Computed values

indium gallium phosphide In<sub>3</sub>GaP<sub>4</sub> [P3m1] / DFT-r2SCAN / lowest optical phonon at the zone centre (negative if imaginary): 47.13 cm⁻¹ / mean lattice thermal conductivity at 300 K: 38.46 W/(m K) / lattice thermal conductivity across the c axis at 300 K: 40.19 W/(m K) / lattice thermal conductivity along the c axis at 300 K: 35.00 W/(m K) / mean lattice thermal conductivity at 300 K with a single isotope of each element: 38.92 W/(m K)
rubidium sodium technetium oxide Rb<sub>2</sub>NaTcO<sub>4</sub> [I-4] / r²SCAN+D3(BJ) / lowest optical phonon at the zone centre (negative if imaginary): 70.86 cm⁻¹